First-principles data

| Crystal | Case | Theory | Remark | Energy of the parent bulk crystal relative to the bulk monoclinic (P21/c) phase [meV per cation] |
|---|---|---|---|---|
| cubic-derived (Fm-3m) ZrO₂ (100) film with 6 layers of metal ions and vacuum on both sides | 1 H₂O adsorbed on each surface per 26 Å² cell | HSE06 on r²SCAN+rVV10 geometries | not checked against measurements | 169.9 |